Formula  Space group  Theory  Volume [Å³ per atom]
Zn2MnO4  P4122  PBE+U  10.8